Zr₅Si₃/Si(001) Schottky junction, with Ga segregation / r2SCAN / interfacial energy σ 0.85 J m-2
ML InSe/Au(100) / r2SCAN+rVV10 with HSE06 band edges (remark: this method failed a lab check: a barrier's change between two contacts, against spectra) / barrier height Φ_Bn 0.398 eV / barrier height Φ_Bp 2.014 eV
P3̄m1 Ag₂F(011̄1)/F4̄3m ScPdSb(110) / r2SCAN+rVV10 with HSE06 band edges (remark: this method failed a lab check: a barrier's change between two metals on one substrate) / barrier height Φ_Bn 0.46 eV / barrier height Φ_Bp -0.06 eV
P6₃/mmc MgMoN₂(101̄0)/Pmc2₁ AlInN₂(100) [wurtzite (11-20)] junction / r2SCAN+rVV10 with HSE06 band edges / hole barrier from the film into the substrate 1.78 eV / electron barrier from the substrate into the film 0.55 eV